According to hybrid DFT (HSE06), triclinic Ag$_{4}$SnSe$_{5}$ in P$\bar{1}$ has a theoretical band-gap energy of 0.0 eV. At the hybrid DFT (HSE06) level, monoclinic BaNb$_{3}$O$_{7}$N in Cm shows a theoretical band-gap energy of 2.7 eV. According to DFT (r2SCAN), trigonal Mn$_{2}$FeGe$_{3}$ in P3 has a theoretical band-gap energy of 0.0 eV. According to DFT (r2SCAN), a neutral missing N atom in trigonal Th$_{2}$AsON in P3m1 (N-rich) has an E$_{f}$ of 3.8 eV.